Computed values

Si2N2O [Cmc21], Cr on Si's site, charge 0, spin 1, about C1 symmetry, nucleus: Cr with 1 O at 1.73 Å and 3 N at 1.82 to 1.84 Å, part of the defect and with the most spin; DD-PBE0 on HSE06 geometries (remark: transition-metal guests' couplings missed their lab check; the orbital term is left out, and may be large); isotropic ⁵³Cr hyperfine coupling constant 21.4 MHz; axial part (A∥ − A_iso)/2 of the ⁵³Cr hyperfine tensor 6.55 MHz
tetragonal rutile SnO2, chromium replacing tin, charge -1, spin 3/2, about D2h symmetry, nucleus: Cr with 6 O at 2.02 to 2.03 Å, part of the defect and with the most spin; DD-PBE0 on HSE06 geometries (remark: transition-metal guests' couplings missed their lab check; the orbital term is left out, and may be large); isotropic ⁵³Cr hyperfine coupling constant 31.3 MHz; axial part (A∥ − A_iso)/2 of the ⁵³Cr hyperfine tensor 1.07 MHz
sapphire (Al2O3), chromium replacing aluminum, charge -1, spin 2, about C1 symmetry, nucleus: Cr with 6 O at 1.97 to 2.20 Å, part of the defect and with the most spin; HSE06 (remark: transition-metal guests' couplings missed their lab check; the orbital term is left out, and may be large); isotropic ⁵³Cr hyperfine coupling constant 31.9 MHz; axial part (A∥ − A_iso)/2 of the ⁵³Cr hyperfine tensor 6.99 MHz